First-principles data

[HSE06 on r²SCAN geometries] amorphous In-Ga oxide (In:Ga = 1:5), O atom (bonded to 3 Ga; 3.23 Å from the defect) at an O vacancy (charge +2; the missing O was bonded to 3 Ga; nearest metals Ga at 2.1 Å, Ga at 2.5 Å, Ga at 2.8 Å, Ga at 3.1 Å and Ga at 3.2 Å) (remark: such values missed their lab check; a learned potential made the glass): ¹⁷O quadrupolar coupling constant C_Q = 5.17 MHz
[PBEsol on r²SCAN geometries] hafnium diboride (P6/mmm, No. 191), silver-for-hafnium substitution, chemical-potential range limited by precipitation of the pure elements or by vacancies forming spontaneously, without other compounds as competing phases (remark: not checked against measurements; may not be converged with the cell's size): solution energy of Ag under Hf-rich conditions, relative to bulk Ag = 6.02 eV, solution energy of Ag under B-rich conditions, relative to bulk Ag = 2.78 eV
[harmonic transition-state theory on RPBE//rev-vdW-DF2] decomposition of adsorbed CHCHCH to adsorbed C₂H₂ and adsorbed CH on the Co(0001) surface (remark: the saddle has no imaginary mode on a rigid slab; DFT didn't follow the whole path): 200 °C forward rate constant, log10(k/s⁻¹) = 5.6, 300 °C forward rate constant, log10(k/s⁻¹) = 6.9, 400 °C forward rate constant, log10(k/s⁻¹) = 7.9, log10 of the backward rate constant in site⁻¹ s⁻¹ at 300 °C and unit coverages = 4.2
[harmonic transition-state theory on r²SCAN+rVV10//rev-vdW-DF2] reaction HfCp2(NH)Cl* + H* → HfCp2(NH)* + HCl* on Hf/N-terminated HfN(100) (remark: the same calculation in rev-vdW-DF2 missed its lab check on barriers; the barrier may be far too high, as the path may not begin at the reactant's lowest pose; the path's real top is probably higher; probably too high; only an estimate, as no saddle converged; a reactant or product has no intact minimum): log10 of the forward rate coefficient in s⁻¹ per surface site at 200 °C, for unit coverages of the reactants = -26.8, log10 of the forward rate coefficient in s⁻¹ per surface site at 300 °C, for unit coverages of the reactants = -19.3, log10 of the forward rate coefficient in s⁻¹ per surface site at 400 °C, for unit coverages of the reactants = -14.1
[PBE0-D3(BJ)/SMD//B3LYP-D4 with no outer waters and a literature proton hydration energy] binding of NO₃⁻ to [Ru(OH)₄(H₂O)₂] in water with uptake of one H⁺ to form [Ru(NO₃)(OH)₃(H₂O)₂] and H₂O, ligand, in any protonation state: nitrate (remark: not checked against measurements, and ωB97M-V/SMD's mean absolute error on binding constants is 9.3 log units): log K at 25 °C = 5.4
[PBEsol] Rh (Fm-3m), adsorbed atomic N on the (111) surface, unreconstructed, with the B step (close-packed, with a triangular microfacet), on the vicinal (332) surface with terraces 12.3 Å wide, one N per 8.0 Å of step, with N at the step, in an fcc hollow, bonded to 2 Rh of the step's edge and 1 Rh of the terrace: height relative to the unrelaxed step edge = 1.12 Å, lateral offset from the unrelaxed step edge toward the lower terrace = -0.73 Å, shortest nitrogen-rhodium distance = 1.89 Å
[r²SCAN ΔSCF on HSE06 geometries] amorphous HfO2 on amorphous In2O3, O atom (bonded to 1 Hf at 2.06 Å and 2 In at 2.08 to 2.12 Å; 2.6 Å from the defect's centre; 0.5 Å into the amorphous HfO2 from the interface) at an O vacancy with added F (charge +1; 2.3 Å into the amorphous HfO2 from the interface) in a stack (remark: atoms' shifts narrowly missed their lab check; one small model of the interface): O 1s core-level shift (CLS) referenced to the same atom in the defect-free cell = 0.56 eV
[r²SCAN molecular dynamics] initially bare Al(100), then modified (added F: 3.1 per nm²), recoil ejection of AlF from the surface, kick along the outward normal to the group AlF as a whole, which has 3 Al-F bonds to the surface and whose Al lies 1.62 Å below the highest atom, 1.27 nm² cell at 0 K, one trajectory after a recoil of 8.665 eV: potential energy change at 8.83 fs = 1.55 eV, potential energy change at 20.6 fs = 4.32 eV, potential energy change at 35.71 fs = 6.11 eV, potential energy change at 182.38 fs = 4.32 eV, potential energy change at 199.02 fs = 5.48 eV, potential energy change at 335.87 fs = 4.85 eV
[r²SCAN+rVV10] (101) surface of α-cristobalite SiO₂ with 4.9 Q³ silanols per nm², reaction O-H* + GeCl4 + pyridine → O-GeCl3* + pyridine·HCl (first ligand exchange), periodic cell with a 1.63 nm² cross section (remark: not checked against measurements): E_coads of both molecules prior to reaction, negative for binding = -1.40 eV, reaction energy with reactants and products at infinite separation = -0.33 eV, ΔE from infinitely separated reactants to infinitely separated products for the best of the sites tested = -0.53 eV, ΔE (separated reactants → adsorbed products, before desorption) = -1.68 eV, ΔE_des (gaseous product) = 1.35 eV
[r2SCAN] Ni₂Al₃ (P-3m1, No. 164), vacancy-mediated rhenium diffusion, substituting for Al, as a complex with a vacant Al site (remark: not checked against measurements; the host rearranges differently round the pair and the lone vacancy; in the lowest pair an atom of Ni has filled the Al vacancy and left its own site empty): binding energy of the solute–vacancy pair (positive values mean binding) = 0.36 eV
[LAK on r²SCAN geometries] amorphous Ga-Zn oxide (Ga:Zn = 2:1), Ga atom (bonded to 4 O; 3.96 Å from the defect) at an O vacancy with two H 3.4 and 5.8 Å away (charge +2; as one H on metal and a hydroxyl; the missing O was bonded to 2 Ga and 1 Zn; the metals nearest to the vacant site are Ga at 1.7 Å, Ga at 2.0 Å, Zn at 2.2 Å, Ga at 3.3 Å and Zn at 3.4 Å) (remark: such values missed their lab check; a learned potential made the glass; includes a lasting rearrangement of the glass): gallium-71 quadrupolar coupling C_Q = -21.1 MHz
[rev-vdW-DF2] reaction of adsorbed MoOCl₄ with adsorbed Al to give adsorbed MoOCl₃ and adsorbed AlCl on Mo(321) pre-covered with 5.4 Al atoms per nm², simulation cell of 1.11 nm² in the surface plane (remark: this method missed its lab check on clean surfaces' barriers; an adsorbed state may be short-lived; it may split as it lands; only an estimate, as no saddle converged): energy barrier measured from the isolated adsorbed reactants = 0.45 eV